First-principles data

[r2SCAN+rVV10//rev-vdW-DF2] reaction Hf(NH2)CpCl2* → Hf(HCl)Cp(NH)Cl* on Hf/N-terminated HfN(100) (remark: the same calculation in rev-vdW-DF2 missed its lab check; probably too high; no saddle, and the path may rise further): E_a along the proposed path (from the adsorbed reactant) = 2.85 eV
[RPBE//r2SCAN+rVV10] bare Al(100) following sulfur adsorption, 6.3 × 10¹⁴ cm⁻² S added, reaction 1/2 S2(g) → S(surface), 1.27 nm² surface cell (remark: r2SCAN+rVV10 missed its lab check; a rebuilt layer, which a real surface needn't reach): integral reaction energy at this coverage, averaged from zero coverage = -2.17 eV, interval-averaged reaction energy (coverage from 3.1/nm² to the current coverage) = -2.14 eV
[r2SCAN ΔSCF on r2SCAN+rVV10 geometries] α-cristobalite SiO2(101) slab terminated by 2.4 Me3SiO and 2.4 OH groups per nm² of surface, C atom (in a molecule with no bond to the surface; bonded to H and 2 C; one of 5 alike) of intact adsorbed aniline, adsorbate coverage of 0.61 per nm² (remark: not checked against measurements; one of several forms of this termination): C 1s XPS binding-energy shift w.r.t. C bonded to H and 2 C in gas-phase benzenamine, averaged over 5 such atoms = -0.81 eV, initial-state part of the C 1s shift (relative to C bonded to H and 2 C in gaseous aniline, a mean over 5 such atoms) = 0.03 eV, final-state (screening) part of the C 1s shift (relative to C bonded to H and 2 C in gaseous aniline, a mean over 5 such atoms) = -0.84 eV
[HSE06 on r2SCAN geometries] InGaZnO4 (amorphous, low density, 5.24 g/cm³), H atom (neighbours Zn at 1.68 Å (which has 3 O), Zn at 1.68 Å (3 O); nearest O at 2.87 and 2.94 Å) at an O vacancy holding one H (charge 0; as H on metal; the missing O was bonded to 1 In and 2 Zn; nearest metals Zn at 1.6 Å, Zn at 2.0 Å, In at 2.1 Å, Zn at 3.8 Å and In at 4.0 Å) (remark: a learned potential made the glass; it may ionize in a larger cell; this form is never the stable one in HSE06): s contribution to the local spin moment in the PAW sphere = 0.025 electrons
[HSE06] ordered Mg0.25Zn0.75Se (space group P-43m), Sb_Mg defect, ordered phase of the alloy (remark: the host's gap may be too narrow): E(2+/+) - E_VBM = 0.60 eV, E_CBM - E(2+/+) = 2.04 eV, E(+/0) - E_VBM = 2.07 eV, E_CBM - E(+/0) = 0.57 eV
[HSE06 + one-dimensional multiphonon theory] cubic yttria (space group Ia-3), Sn_Y defect, Y site type: 6 × O at mean 2.28 Å, spin polarization 0 μB at q = -1 and 1 μB at q = -2 (remark: one charge is never the lowest (negative U); such values missed their lab check badly, and real capture can be far faster): direct nonradiative multiphonon electron capture cross section at T = 300 K, initial charge state -1 = 1.4e-20 cm², direct nonradiative multiphonon electron capture cross section at T = 150 K, initial charge state -1 = 1.8e-23 cm², direct nonradiative multiphonon electron capture cross section at T = 450 K, initial charge state -1 = 2.1e-19 cm², nonradiative electron capture coefficient at 300 K, direct multiphonon emission, for a center initially in charge state -1 = 2.3e-13 cm³/s, apparent activation energy for thermally activated electron capture, from σ_n(T) near 300 K, capture at charge -1 = 0.20 eV
[B2GP-PLYP-D3(BJ)//ωB97X-D3(BJ)] the gas-phase dissociative electron attachment e⁻ + SiF3(iPr-amd) → SiF3 + iPr-amd⁻, iPr-amd: N,N'-diisopropylacetamidinato (remark: not checked against measurements): thermodynamic threshold energy at 0 K = 2.85 eV
[rev-vdW-DF2] RhCl(CO)2 adsorbed on Si-terminated MnP-type RhSi(011) (axes b < a < c) precovered with 12.6 Si per nm², 1.58 nm² cell (remark: the surface itself rearranges; an adsorbed state may be short-lived; it may split as it lands; the search may have missed a lower arrangement of the layer): d_min(Rh–Si), adsorbate Rh to surface Si = 2.37 Å, d_min(Cl–Si), adsorbate Cl to surface Si = 2.17 Å, longest rhodium-carbon bond length in the adsorbate = 1.93 Å, carbon–oxygen bond length in the adsorbate = 1.15 Å, rhodium–chlorine bond length in the adsorbate = 2.72 Å
[r2SCAN + harmonic transition-state theory] O vacancy near the amorphous HfO2/amorphous SiO2 interface (model 2), 1.0 Å into the amorphous HfO2 from interface 1, total charge +2, reaction: H in the O vacancy + H on a nearby anion → the vacancy + H2 (remark: one path at one site in one model; only H's modes are counted; no tunnelling; not checked against measurements): k_r,H/k_r,D at 125 °C = 2.3, k_r,H/k_r,D at 400 °C = 2.0
[r2SCAN+rVV10] one Se atom on free-standing pristine monolayer 1H-WS2, where it lands: absolute height relative to the sheet midplane = 3.61 Å, Bader charge q on the Se atom = -0.09 e, Se magnetic moment integrated in the PAW sphere = 0.00 μB, closest Se···S contact distance between guest and sheet = 2.10 Å, maximum displacement d_max of any atom in the sheet = 0.05 Å, total spin magnetic moment = 0.00 μB
[DD-r2SCAN] ordered Hf0.5Zr0.5O2 (space group Pc), Ta_Hf-v_Hf associate, ordered alloy, lowest-energy configuration for each charge state (remark: not checked against measurements): ΔV_rel (q = -3, E_F = E_V) = 4.6 Å3, relaxation volume in charge state -3 with the Fermi level at the conduction band minimum = -1.9 Å3, biaxial strain coefficient of the formation energy ((001) plane, tensile strain positive) in charge state -3, Fermi energy at the valence-band maximum = -56 meV/%, dE_f/dε (uniaxial stress ∥ [100], tensile ε > 0, q = -3, E_F = E_VBM) = 37 meV/%
[HSE06-D3//r2SCAN+rVV10] octafluorocyclobutane adsorbed on bare hexagonal La2O3(0001), coverage 0.83 per nm², intact (remark: not checked against measurements): adsorption energy (negative if bound) = -0.51 eV
[r2SCAN] interstitial H near the interfaces of the Si(001)/SiO2/Hf0.5Zr0.5O2 stack, 0.7 Å into the amorphous SiO2 from interface 2, the first interface of SiO2 with Hf0.5Zr0.5O2, bonded to 1 O at charge +1, bonded to 1 Hf + 1 Zr at charge -1, Fermi level at the VBM of Si, against H2 molecules (remark: one site in one model; the H stays a proton, with its electrons on the stack's own atoms; not checked against measurements): formation energy for a defect charge of 0 = 1.30 eV
[RPBE] Pd6 cluster adsorbed on clean TiC(100), lowest-energy isomer identified, without surface reaction (remark: the same calculation in r2SCAN+rVV10 missed its lab check): E_b/n relative to isolated adatoms (positive = attractive) = 0.32 eV, reaction energy for cluster(N) → cluster(N−1) + isolated adatom, all adsorbed = 0.51 eV, binding energy per atom relative to free atoms (positive = bound) = 2.87 eV, fragmentation energy, N → 4 + 2 atoms, both fragments adsorbed = 0.52 eV, fragmentation energy, N → 3 + 3 atoms, both fragments adsorbed = 0.60 eV
[HSE06] hafnia (space group Pca2_1), F_O-La_Hf associate, charge -1, spin 1/2, on the O site with 3 Hf at a mean 2.10 Å, about C1 symmetry, nucleus: O with 3 Hf at 2.08 to 2.17 Å and 1 La at 2.77 Å, 2.17 Å from the atom with the most spin (remark: this charge is never the stable one; the electron may be partly the host's own): isotropic ¹⁷O HFCC = -12.7 MHz, anisotropic part b of the ¹⁷O hyperfine interaction (A∥ = a_iso + 2b) = -5.62 MHz, electric quadrupole interaction constant eQV_zz/h of O-17 = 1.60 MHz, nuclear quadrupole coupling asymmetry η = 0.47, spin density integrated over the atom's Voronoi cell = 0.071 electrons, atomic s spin population ρ_s (PAW sphere) = 0.001 electrons
[optB86b-vdW on r2SCAN geometries] TiSi2 (space group Cmcm), Re migration by the interstitial mechanism, axes a < c < b (remark: not checked against measurements): migration barrier E_m (∥ [100]) = 3.04 eV, barrier to migration parallel to the (010) plane = 3.04 eV, upper bound on the migration barrier for three-dimensional diffusion = 3.97 eV, transition-state solution energy of Re, highest saddle, vs. elemental bulk Re = 5.76 eV
[ωB97M-V//ωB97X-D3(BJ)] reactant complex of the gas-phase abstraction Ir(Me-amd)(CO)2 + O → Ir(CH3NC(CH2)NCH3)(CO)2 + OH, triplet; Me-amd: N,N'-dimethylacetamidinate (remark: not checked against measurements): enthalpy relative to the separated reactants at 298 K = -113.4 kJ/mol
[PBEsol] clean W(110), band of the N-H stretch of NH bonded to C and two W (one mode per cell) at the reacting site after the step aniline → NHPh* + H* (aniline dissociates at a bond to H), cell area 1.1 nm² (remark: such values missed their lab check in r2SCAN+rVV10; the product may have lower forms): harmonic wavenumber = 3353 cm-1
[r2SCAN] a-InGaZnO (In:Ga:Zn = 1:1:4), In atom (bonded to 5 O; 3.18 Å from the defect) at interstitial H (charge +1; as a hydroxyl; nearest metals Zn at 2.4 Å, Zn at 2.5 Å, Zn at 2.5 Å, Zn at 2.7 Å and In at 3.2 Å) (remark: not checked against measurements; a learned potential made the glass; without the cell's charged background, about 0.2 eV higher per unit of positive charge; with the core hole its sign may differ): initial-state In 1s binding energy relative to the average for indium in the defect-free film = -0.07 eV, initial-state In 1s core-level shift (CLS) from the same atom's binding energy in the pristine structure = 0.13 eV
[HSE06] zinc-blende gallium arsenide, As_Ga-Te_As associate, charge 0, spin 1/2, about C3v symmetry, nucleus: As with 3 Ga at 2.44 to 2.45 Å and 1 As at 2.51 Å, 2.51 Å from the atom with the most spin, mean of 3 alike: eQV_zz/h at the ⁷⁵As nucleus = 53.9 MHz, nuclear quadrupole coupling asymmetry η = 0.10, spin density integrated over the atom's Voronoi cell = 0.112 electrons, atomic s spin population ρ_s (PAW sphere) = 0.006 electrons, PAW-sphere p spin population of the atom = 0.050 electrons, d contribution to the site's PAW-sphere spin magnetisation = 0.001 electrons
[r2SCAN] [1-210] symmetric tilt grain boundary with boundary plane (10-16) in hcp Hf: minimum Hf-Hf distance = 2.90 Å
[LAK ΔSCF on r2SCAN geometries] amorphous In-Ga-Zn oxide (In:Ga:Zn = 3:1:2), In atom (with a share of the trapped electrons; neighbours O at 2.17, 2.18, 2.19 and 2.20 Å; H at 2.41 Å; nearest metal Ga at 2.71 Å; 2.07 Å from the defect) at an O vacancy with one H 2.3 Å away (charge -1; as H on metal; the missing O was bonded to 3 In and 1 Ga; the metals nearest to the vacant site are Ga at 1.8 Å, In at 2.1 Å, In at 2.3 Å, In at 2.7 Å and Zn at 3.0 Å) (remark: not checked against measurements; a learned potential made the glass; the structure isn't a minimum in HSE06; it may ionize in a larger cell; metals trap two of the electrons, and in HSE06 such forms are almost never as stable as charge +1; without the cell's charged background, about 0.2 eV higher per unit of positive charge): ΔE_B(In 3d) with respect to the pristine-film In average = -0.99 eV
[TASK] N_O point defect close to the interface of amorphous HfO2 on amorphous In3GaZn2O8, site in the amorphous In3GaZn2O8 film, 2.6 Å off interface 1, bonds to 3 indium and 1 zinc (remark: one site in one model; a metastable level in HSE06; the glass itself may hold the carrier; includes a wider rearrangement of the stack; not converged with the cell's size; its depth differs with its charge; the same calculation in HSE06 missed its lab check): ε(+4/+3) − E_VBM, a-In3GaZn2O8 = 1.12 eV, ε(+3/+2) − E_VBM, a-In3GaZn2O8 = 1.14 eV
[RPBE//rev-vdW-DF2] Ru(chd)(CO)3 adsorbed on Ru/Si-terminated CsCl-type RuSi(110) precovered with 12.9 Si per nm², 1.7 nm² cell, chd: 1,3-cyclohexadiene (remark: the same calculation in rev-vdW-DF2 missed its lab check on clean surfaces; the clean surface was searched harder than the layer; it binds differently on the clean surface): shift in adsorption energy vs. the clean surface (positive if weaker) = 0.39 eV